{"compound": "CoRh", "space_group": "P4/mmm, tetragonal", "method": "BEEF-vdW", "longitudinal wave speed cL in a polycrystal [km s⁻¹]": 5.435, "polycrystalline transverse sound velocity [km s⁻¹]": 2.948, "Debye temperature from elastic wave velocities [K]": 416.4}
{"compound": "GeSi₃C₃Sn", "space_group": "Amm2, orthorhombic", "system": "(010) surface, 10.3 Å thick layer", "method": "DFT (r2SCAN)", "γ_surf [J m-2]": 1.56}
{"compound": "CaLaRh2", "space_group": "P4/mmm", "system": "neutral La vacancy, 32-atom cell", "method": "r2SCAN+SOC", "electronic density of states near the Fermi level (within about 0.4 eV) [states/eV per atom]": 0.502}
{"compound": "ordered Mg₀.₂₅Zn₀.₇₅O", "space_group": "P2₁/m, monoclinic", "method": "DFT (r2SCAN)", "ΔHf [eV atom⁻¹]": -1.89}
{"compound": "Hf2MnRh", "space_group": "P4/mmm", "system": "(110) surface, 8.9 Å film", "method": "hybrid DFT (HSE06)", "net magnetization [μB/atom]": 0.38}
{"compound": "VInO₄-III", "system": "Se substituting for vanadium, site fraction 1/6", "method": "DFT-PBEsol", "M_tot per cell [μB]": 1, "maximum site-projected spin moment [μB]": 0.208}
{"compound": "NiCoMo₂", "space_group": "P4/mmm, tetragonal", "system": "neutral Ni vacancy, 32-atom host supercell, chemical potentials taken from the elemental phases", "method": "DFT (r2SCAN)", "formation energy E_f [eV]": 2.40}
{"compound": "Ti₆CO₂", "space_group": "P3̄1m, trigonal", "system": "neutral O vacancy, supercell of 27 atoms", "method": "DFT (r2SCAN)", "electronic density of states near the Fermi level (within about 0.4 eV) [states/eV per atom]": 0.726}
{"compound": "LuNiAl2", "space_group": "Cmcm", "system": "(001) surface, 13.5 Å film", "method": "DFT (r2SCAN)", "γ_surf [J m-2]": 1.97}
{"compound": "IrBa", "space_group": "P6₃/mmc, hexagonal", "system": "(101̄0) surface, 11.3 Å thick layer", "method": "hybrid DFT (HSE06)", "electronic density of states near the Fermi level (within about 0.2 eV) [states/eV per atom]": 0.656}
{"compound": "ordered SnS₀.₅Se₁.₅", "space_group": "Cm, monoclinic", "system": "sheet, 2-layer", "method": "PET-OMat-S+D3(BJ) (machine-learned potential)", "cleavage energy [J m-2]": 0.37}
{"compound": "GaCoV₂", "space_group": "P4/mmm, tetragonal", "system": "neutral Ga vacancy, supercell of 32 atoms", "method": "DFT-PBEsol", "electronic density of states near the Fermi level (within about 0.4 eV) [states/eV per atom]": 1.136}
{"compound": "YKFr₂Br₆", "space_group": "Fm3̄m, cubic", "system": "(110) surface, 16.5 Å thick layer", "method": "hybrid DFT (HSE06)", "γ_surf [J m-2]": 0.12}
{"compound": "ScTi4Ir5", "space_group": "P4/mmm", "method": "hybrid DFT (HSE06)", "electronic density of states near the Fermi level (within about 0.2 eV) [states/eV per atom]": 0.503}
{"compound": "Ta₂Mn₂O₇", "space_group": "C2/m, monoclinic", "system": "(010) surface, 8.9 Å thick layer", "method": "DFT (r2SCAN)", "remark": "not the ground state", "γ_surf [J m-2]": 0.68}
{"compound": "Cr₂Nb₂VTi₂", "space_group": "C2/m, monoclinic", "method": "hybrid DFT (HSE06)", "electronic density of states near the Fermi level (within about 0.4 eV) [states/eV per atom]": 0.886, "E_mix (ref. Ti₃Nb₂Cr₂ and V₃Nb₂Cr₂, both C2/m) [meV atom⁻¹]": 36.84}
{"compound": "Ga₄B₂As₅Sb", "space_group": "P3m1, trigonal", "method": "DFT-PBEsol", "computed E_LUMO − E_HOMO [eV]": 0.000}
{"compound": "Al₄CoRh₅", "space_group": "P4/mmm, tetragonal", "system": "(110) surface, 6.3 Å thick layer", "method": "DFT-PBEsol", "WF [eV]": 4.86}
{"compound": "CdTe", "space_group": "Pmmn", "method": "DFT (r2SCAN)", "computed E_gap [eV]": 1.21, "lab value": "CdTe (zincblende, F-43m): band gap 1.43 eV (298 K)"}
{"compound": "VCa₆S₄O₄", "space_group": "I4/mmm, tetragonal", "method": "DFT (r2SCAN)", "electronic density of states near the Fermi level (within about 0.4 eV) [states/eV per atom]": 0.185, "spin polarization near the Fermi level [%]": 100, "maximum site-projected spin moment [μB]": 1.043}
{"compound": "Cu2CdSiS2Se2", "space_group": "Fmm2", "system": "(110) surface, 13.9 Å film", "method": "HISS", "computed min. direct gap [eV]": 1.972}
{"compound": "AgY₂Mg", "space_group": "P4/mmm, tetragonal", "method": "DFT (r2SCAN)", "lattice constant a [Å]": 3.710, "cell parameter along the c axis [Å]": 7.455, "mass density [g/cm^3]": 5.016, "mean nearest-neighbour distance [Å]": 3.187, "minimum nearest-neighbour distance [Å]": 3.155}
{"compound": "ordered Hf₀.₂₅Zr₀.₇₅CoNiIn", "space_group": "P4̄3m, cubic", "method": "HSE12s", "computed E_gap [eV]": 0.00}
{"compound": "ordered Sc₃AsTe₁.₅Se₀.₅", "space_group": "P1̄, triclinic", "system": "Cl substituting for Te (site 1 of 2), site fraction 1/9", "method": "hybrid DFT (HSE06)", "electronic density of states near the Fermi level (within about 0.4 eV) [states/eV per atom]": 0.382}